HSE06 predicts that In2PBi(1 1 0) (space group I-42d) (d_slab = 4.5 Å) has a VBM depth below vacuum of 5.17 eV.
LDA gives a slab model of the (100) surface of potassium manganese trifluoride (approximately 9 Å thick, with Cl on the outermost F sites) a VBM depth below vacuum of 5.21 eV.
PBEsol predicts that GaZn2PN4(1 0 0) (space group I-4) (d_slab = 11.1 Å) has a VBM depth below vacuum of 6.22 eV.
rVV10 gives a 2D sheet of ordered BiSbS1.5Te1.5 (space group P2/m) (1 ML) a VBM depth below vacuum of 5.33 eV.
HSE06 predicts that Sc2YN3(1 0 0) (space group P2_1/m) (d_slab = 5.6 Å) has a VBM depth below vacuum of 3.30 eV.
rVV10 predicts that a sheet of ScInSnF6 (space group P3) (2 layers) (remark: doubtful) has a VBM depth below vacuum of 7.69 eV.
rev-vdW-DF2 gives a sheet of InGaSSe (space group Cm) (1 layer) a VBM depth below vacuum of 5.67 eV.
BEEF-vdW gives Hg2MgSe3(0 1 0) (space group Imm2) (d_slab = 12.9 Å) a VBM depth below vacuum of 5.98 eV.